Simulation summary

AlCu [P4/mmm], +2.25% biaxial strain in the (001) plane, other dimensions held / MACE-MPA-0 (machine-learned potential) / ΔE vs. the undeformed cell 10.06 meV per atom / mean in-plane stress σ_∥ (positive = tensile) 5.004 GPa
Al4TiC4 (aluminum titanium carbide) [P-3m1] / optB88-vdW (remark: doubtful: it includes the strain energy of another functional's geometry) / formation enthalpy -0.42 eV atom⁻¹
Li2Cr3SO8 [R-3m] / GGA-PBEsol / formation enthalpy -1.78 eV atom⁻¹
Ga3SbAs2 [P3m1] / GGA-PBE / lowest Γ-point phonon frequency excluding acoustic modes (imaginary reported as negative) 44.50 cm⁻¹
In2PAs [P3m1] / r2SCAN meta-GGA / theoretical direct band gap 0.535 eV
CrAl2N3 [Pmmn] / GGA-PBE (remark: not the ground state) / largest on-site spin moment 2.788 μB
Mn3B (manganese boride) [Cmcm], on the lattice of Re3B / GGA-PBEsol / N(E) within ~0.2 eV of E_F 0.990 states/eV per atom / degree of spin polarisation around E_F -3.50 % / largest on-site spin moment 3.039 μB
B1 indium mononitride / DFT-LDA (remark: doubtful: so small a gap may close between the k-points) / theoretical E_g 0.03 eV; vs observed: InN (P63mc): band gap 0.67 eV